At the rev-vdW-DF2 level, *Ru(C2H5)F4 + *H → *RuF4 + *C2H6 on Ru(0001) (remark: this method missed its lab check; only an estimate, as no saddle converged) shows an activation barrier with respect to the separately adsorbed reactants of 1.01 eV.
At the RPBE//rev-vdW-DF2 level, the reaction MoCp2* + H* → Mo(Cp)* + CpH* on Mo(321) (remark: the saddle is only one stage's, and another may be higher; the barrier may be far too high, as the path may not begin at the reactant's lowest pose; DFT didn't follow the whole path; the saddle is mainly another motion than the bond's breaking) shows an activation barrier with respect to the separately adsorbed reactants of 1.41 eV.
According to r²SCAN+rVV10//rev-vdW-DF2, the reaction Ir(cod)(Cp)* + O* → Ir(Cp)* + cyclo[CH(O)CH2CH2CHCHCH2CH2CH]* on Ir(111) (cod: 1,5-cyclooctadiene) (remark: the same calculation in rev-vdW-DF2 missed its lab check; the path may rise further; only an estimate, as no saddle converged) has an activation barrier with respect to the separately adsorbed reactants of 0.18 eV.
At the r²SCAN+rVV10//rev-vdW-DF2 level, the reaction Rh(acac)(CO)2* + O* → Rh(CO)2* + CH3C(O)2CHC(CH3)O* on Rh(111) (acac: acetylacetonate) (remark: the same calculation in rev-vdW-DF2 missed its lab check; the saddle is only one stage's, and another may be higher; DFT didn't follow the whole path; the slab's lower magnetic state isn't used) shows an activation barrier with respect to the separately adsorbed reactants of 1.78 eV.